DFT results

* H_i defect in amorphous In-Ga-Zn oxide, cation ratio In:Ga:Zn = 3:1:1, 168-atom model no. 8: HSE06 (relaxed in HSE06) (remark: a learned potential made the glass; not checked against measurements; the RPA puts such levels lower in energy) (+1/-1) transition level below the conduction band minimum (most stable site for each charge state, hydride only for charge -1) -1.26 eV, (+1/-1) charge transition level below the conduction band minimum, between the most stable site of each charge state -0.86 eV
* amorphous InGaZnO4 of low density (5.53 g/cm³), O atom (bonded to 3 In and 1 Zn; to 4 In without the defect; 3.00 Å from the defect) at an O vacancy (charge +2; the missing O was bonded to 2 In and 2 Zn; nearest metals In at 2.0 Å, Zn at 2.5 Å, In at 2.6 Å, Zn at 3.1 Å and Zn at 3.3 Å): LAK on r2SCAN geometries (remark: such values missed their lab check; a learned potential made the glass; includes a lasting rearrangement of the glass) ¹⁷O quadrupole coupling constant (C_Q) 3.41 MHz
* one Hf atom on a free-standing trigonal-prismatic (1H) WS$_{2}$ monolayer missing one S atom from its upper face: RPBE on r2SCAN+rVV10 geometries (remark: the same calculation in r2SCAN+rVV10 missed its lab check) binding energy at the most stable site, relative to the free atom (positive = bound) 5.24 eV, E$_{TS}$ − E$_{free}$ atom for penetration through the sheet 1.35 eV, energy relative to an adatom on the pristine sheet at its deepest site -3.91 eV, energy change from an adatom on the pristine sheet to the transition state for crossing the sheet 2.68 eV
* zinc-blende GaP in F-43m, interstitial Ga, charge +2, spin 1/2, about Td symmetry, nucleus: P with 4 Ga at 2.35 to 2.36 Å, 9.74 Å from the atom with the most spin, mean of 12 alike: PBEsol on HSE06 geometries spin density integrated over the atom's Voronoi cell 0.004 electrons
* monoclinic Al1 Au1 in P2$_{1}$/m, (101) surface orientation, in-plane transport direction orthogonal to [010], no grain boundaries, purely diffuse surface scattering: r2SCAN + a Boltzmann size-effect model (remark: not checked against measurements; its bulk resistivity comes from a calculation that missed its lab check) resistivity at 295 K for a film thickness of 5 nm 32.5 μΩ-cm, resistivity at 295 K for a film thickness of 10 nm 23.1 μΩ-cm, resistivity at 295 K for a film thickness of 20 nm 17.8 μΩ-cm
* H abstraction from adsorbed SiH$_{3}$OC(CH$_{3}$)(CHC(CH$_{3}$)(O)), giving SiH$_{2}$OC(CH$_{3}$)(CHC(CH$_{3}$)(O))* + H*, on Rh(211): r2SCAN+rVV10//rev-vdW-DF2 (remark: the same calculation in rev-vdW-DF2 missed its lab check; a lower, chelated state may have been missed; it probably has a faster way to split; the saddle is mainly another motion than the bond's breaking; the slab's lower magnetic state isn't used) forward barrier E$_{a}$,fwd, referenced to the adsorbed reactant 0.08 eV
* clean TiN(100), surface Ti atom (bonded to 6 N; 2.2 Å below the surface's top heavy atom; one of 13 alike): RPBE ΔSCF on r2SCAN+rVV10 geometries (remark: its lab check passed, but had no case like this; its calibration, in a metal, may not carry over) binding energy of the Ti 2p3/2 photoemission line (zero at the Fermi level, calibrated using one measured line) 454.60 eV
* gas-phase reaction MnBr(CO)5 → Mn(CO)5 + Br: PBE0-D3(BJ) bond-breaking enthalpy at 298 K 256.2 kJ/mol, molar reaction entropy Δ_rS_m at 298 K and 1 bar 141 J/(mol K)